Computed values

GdInO3 [P63cm]; Boltzmann equation in the hybrid HSE06; coherence fraction κ_C/κ_L at 300 K (HSE06, BTE): 5.26 %; average fractional linewidth Γ/ω at T = 300 K from the HSE06 phonon BTE: 2.14 %
RbIn3O5 [Pnma]; Boltzmann equation in the hybrid HSE06; coherence fraction κ_C/κ_L at 300 K (HSE06, BTE): 17.26 %; average fractional linewidth Γ/ω at T = 300 K from the HSE06 phonon BTE: 3.64 %
V2CrLi3O6 [C2/m]; Boltzmann equation in the hybrid HSE06; coherence fraction κ_C/κ_L at 300 K (HSE06, BTE): 7.04 %; average fractional linewidth Γ/ω at T = 300 K from the HSE06 phonon BTE: 2.51 %
Zn3CdSe4 [P-43m]; Boltzmann equation in the hybrid HSE06; coherence fraction κ_C/κ_L at 300 K (HSE06, BTE): 2.00 %; highest-to-lowest directional ratio of lattice thermal conductivity κ_l at 300 K obtained by solving the BTE with HSE06: 1.00; phonon thermal conductivity κ_ph in the direction where it is lowest, from the Boltzmann equation with HSE06 at 300 K: 8.83 W/m-K; average fractional linewidth Γ/ω at T = 300 K from the HSE06 phonon BTE: 1.20 %; average lattice thermal conductivity at 300 K (HSE06): 8.8 W/m-K
V4CaO10 [Pmm2]; Boltzmann equation in the hybrid HSE06; coherence fraction κ_C/κ_L at 300 K (HSE06, BTE): 9.70 %; mean fractional phonon linewidth ⟨Γ/ω⟩ at T = 300 K from HSE06: 2.5 %
SrFeN2 [P-1]; Boltzmann equation in the hybrid HSE06; coherence fraction κ_C/κ_L at 300 K (HSE06, BTE): 11.32 %; mean fractional phonon linewidth ⟨Γ/ω⟩ at T = 300 K from HSE06: 3.0 %
Al3CoO6 [R3]; Boltzmann equation in the hybrid HSE06; coherence fraction κ_C/κ_L at 300 K (HSE06, BTE): 0.75 %; highest-to-lowest directional ratio of lattice thermal conductivity κ_l at 300 K obtained by solving the BTE with HSE06: 1.07; phonon thermal conductivity κ_ph in the direction where it is lowest, from the Boltzmann equation with HSE06 at 300 K: 35.65 W/m-K; average fractional linewidth Γ/ω at T = 300 K from the HSE06 phonon BTE: 0.59 %; average lattice thermal conductivity at 300 K (HSE06): 36.48 W/m-K
Ni2CdTeO6 [R3]; Boltzmann equation in the hybrid HSE06; coherence fraction κ_C/κ_L at 300 K (HSE06, BTE): 3.58 %; average fractional linewidth Γ/ω at T = 300 K from the HSE06 phonon BTE: 1.86 %
InAlSb2 [P-4m2]; Boltzmann equation in the hybrid HSE06; coherence fraction κ_C/κ_L at 300 K (HSE06, BTE): 0.15 %; highest-to-lowest directional ratio of lattice thermal conductivity κ_l at 300 K obtained by solving the BTE with HSE06: 1.28; phonon thermal conductivity κ_ph in the direction where it is lowest, from the Boltzmann equation with HSE06 at 300 K: 15.28 W/m-K; average fractional linewidth Γ/ω at T = 300 K from the HSE06 phonon BTE: 0.49 %; average lattice thermal conductivity at 300 K (HSE06): 18.2 W/m-K
AlInCu2Se4 [I-4]; Boltzmann equation in the hybrid HSE06; coherence fraction κ_C/κ_L at 300 K (HSE06, BTE): 2.26 %; highest-to-lowest directional ratio of lattice thermal conductivity κ_l at 300 K obtained by solving the BTE with HSE06: 1.07; phonon thermal conductivity κ_ph in the direction where it is lowest, from the Boltzmann equation with HSE06 at 300 K: 4.79 W/m-K; average fractional linewidth Γ/ω at T = 300 K from the HSE06 phonon BTE: 2.59 %; average lattice thermal conductivity at 300 K (HSE06): 4.9 W/m-K
GaInCuAgTe4 [I-4]; Boltzmann equation in the hybrid HSE06; coherence fraction κ_C/κ_L at 300 K (HSE06, BTE): 2.06 %; highest-to-lowest directional ratio of lattice thermal conductivity κ_l at 300 K obtained by solving the BTE with HSE06: 1.00; phonon thermal conductivity κ_ph in the direction where it is lowest, from the Boltzmann equation with HSE06 at 300 K: 3.80 W/m-K; average fractional linewidth Γ/ω at T = 300 K from the HSE06 phonon BTE: 2.04 %; average lattice thermal conductivity at 300 K (HSE06): 3.8 W/m-K
Ba3Ge2B6O16 [P-1]; Boltzmann equation in the hybrid HSE06; coherence fraction κ_C/κ_L at 300 K (HSE06, BTE): 17.58 %; highest-to-lowest directional ratio of lattice thermal conductivity κ_l at 300 K obtained by solving the BTE with HSE06: 2.02; phonon thermal conductivity κ_ph in the direction where it is lowest, from the Boltzmann equation with HSE06 at 300 K: 1.30 W/m-K; average fractional linewidth Γ/ω at T = 300 K from the HSE06 phonon BTE: 2.42 %; average lattice thermal conductivity at 300 K (HSE06): 2.13 W/m-K
scandium(III) selenide [Fddd]; Boltzmann equation in the hybrid HSE06; coherence fraction κ_C/κ_L at 300 K (HSE06, BTE): 6.19 %; highest-to-lowest directional ratio of lattice thermal conductivity κ_l at 300 K obtained by solving the BTE with HSE06: 1.10; HSE06 lattice thermal conductivity along the least conductive direction at 300 K: 3.82 W/m-K; average fractional linewidth Γ/ω at T = 300 K from the HSE06 phonon BTE: 1.44 %; HSE06-BTE ⟨κ_l⟩ at 300 K: 4.02 W/m-K
SnZn2GeP4 [I-4]; Boltzmann equation in the hybrid HSE06; coherence fraction κ_C/κ_L at 300 K (HSE06, BTE): 0.24 %; highest-to-lowest directional ratio of lattice thermal conductivity κ_l at 300 K obtained by solving the BTE with HSE06: 1.01; phonon thermal conductivity κ_ph in the direction where it is lowest, from the Boltzmann equation with HSE06 at 300 K: 32.94 W/m-K; average fractional linewidth Γ/ω at T = 300 K from the HSE06 phonon BTE: 0.64 %; HSE06-BTE ⟨κ_l⟩ at 300 K: 33.06 W/m-K; orientation-averaged phonon thermal conductivity at 300 K for a crystallite size of 20 nm, calculated with the HSE06 hybrid functional: 3.59 W/m-K
Mo2GaLiO8 [P-1]; Boltzmann equation in the hybrid HSE06; coherence fraction κ_C/κ_L at 300 K (HSE06, BTE): 45.44 %; highest-to-lowest directional ratio of lattice thermal conductivity κ_l at 300 K obtained by solving the BTE with HSE06: 1.29; phonon thermal conductivity κ_ph in the direction where it is lowest, from the Boltzmann equation with HSE06 at 300 K: 1.16 W/m-K; average fractional linewidth Γ/ω at T = 300 K from the HSE06 phonon BTE: 7.95 %; average lattice thermal conductivity at 300 K (HSE06): 1.29 W/m-K
gasparite-(La) (lanthanum arsenate); Boltzmann equation in the hybrid HSE06; coherence fraction κ_C/κ_L at 300 K (HSE06, BTE): 15.36 %; highest-to-lowest directional ratio of lattice thermal conductivity κ_l at 300 K obtained by solving the BTE with HSE06: 1.24; phonon thermal conductivity κ_ph in the direction where it is lowest, from the Boltzmann equation with HSE06 at 300 K: 2.24 W/m-K; average fractional linewidth Γ/ω at T = 300 K from the HSE06 phonon BTE: 2.38 %; average lattice thermal conductivity at 300 K (HSE06): 2.45 W/m-K
CuInSeS [I212121]; Boltzmann equation in the hybrid HSE06; coherence fraction κ_C/κ_L at 300 K (HSE06, BTE): 1.89 %; highest-to-lowest directional ratio of lattice thermal conductivity κ_l at 300 K obtained by solving the BTE with HSE06: 1.07; phonon thermal conductivity κ_ph in the direction where it is lowest, from the Boltzmann equation with HSE06 at 300 K: 5.49 W/m-K; average fractional linewidth Γ/ω at T = 300 K from the HSE06 phonon BTE: 2.82 %; average lattice thermal conductivity at 300 K (HSE06): 5.66 W/m-K
CaSiTeO6 [P312]; Boltzmann equation in the hybrid HSE06; coherence fraction κ_C/κ_L at 300 K (HSE06, BTE): 1.15 %; highest-to-lowest directional ratio of lattice thermal conductivity κ_l at 300 K obtained by solving the BTE with HSE06: 2.98; phonon thermal conductivity κ_ph in the direction where it is lowest, from the Boltzmann equation with HSE06 at 300 K: 5.96 W/m-K; mean fractional phonon linewidth ⟨Γ/ω⟩ at T = 300 K from HSE06: 0.9 %; average lattice thermal conductivity at 300 K (HSE06): 13.83 W/m-K
PtCd6O8 [Fm-3m]; Boltzmann equation in the hybrid HSE06; coherence fraction κ_C/κ_L at 300 K (HSE06, BTE): 8.46 %; highest-to-lowest directional ratio of lattice thermal conductivity κ_l at 300 K obtained by solving the BTE with HSE06: 1.00; phonon thermal conductivity κ_ph in the direction where it is lowest, from the Boltzmann equation with HSE06 at 300 K: 4.70 W/m-K; mean fractional phonon linewidth ⟨Γ/ω⟩ at T = 300 K from HSE06: 4.1 %; average lattice thermal conductivity at 300 K (HSE06): 4.7 W/m-K
double perovskite NbScBa2O6 [Fm-3m]; Boltzmann equation in the hybrid HSE06; coherence fraction κ_C/κ_L at 300 K (HSE06, BTE): 7.49 %; highest-to-lowest directional ratio of lattice thermal conductivity κ_l at 300 K obtained by solving the BTE with HSE06: 1.00; HSE06 lattice thermal conductivity along the least conductive direction at 300 K: 6.60 W/m-K; average fractional linewidth Γ/ω at T = 300 K from the HSE06 phonon BTE: 2.33 %; HSE06-BTE ⟨κ_l⟩ at 300 K: 6.60 W/m-K
YInTe2 [R-3m]; Boltzmann equation in the hybrid HSE06; coherence fraction κ_C/κ_L at 300 K (HSE06, BTE): 8.84 %; highest-to-lowest directional ratio of lattice thermal conductivity κ_l at 300 K obtained by solving the BTE with HSE06: 1.44; phonon thermal conductivity κ_ph in the direction where it is lowest, from the Boltzmann equation with HSE06 at 300 K: 0.79 W/m-K; average fractional linewidth Γ/ω at T = 300 K from the HSE06 phonon BTE: 4.26 %; average lattice thermal conductivity at 300 K (HSE06): 1 W/m-K
RuTbCaH6 [F-43m]; Boltzmann equation in the hybrid HSE06; coherence fraction κ_C/κ_L at 300 K (HSE06, BTE): 3.00 %; average fractional linewidth Γ/ω at T = 300 K from the HSE06 phonon BTE: 2.20 %
Ge2Se3 [R-3m]; Boltzmann equation in the hybrid HSE06+D3 (remark: relaxed again to a c axis 8% shorter than its try's); coherence fraction κ_C/κ_L at 300 K (HSE06, BTE): 4.45 %; average fractional linewidth Γ/ω at T = 300 K from the HSE06 phonon BTE: 2.02 %
TaCuO3 [C2/m]; Boltzmann equation in the hybrid HSE06; coherence fraction κ_C/κ_L at 300 K (HSE06, BTE): 7.00 %; highest-to-lowest directional ratio of lattice thermal conductivity κ_l at 300 K obtained by solving the BTE with HSE06: 2.79; HSE06 lattice thermal conductivity along the least conductive direction at 300 K: 2.53 W/m-K; average fractional linewidth Γ/ω at T = 300 K from the HSE06 phonon BTE: 2.30 %; HSE06-BTE ⟨κ_l⟩ at 300 K: 4.39 W/m-K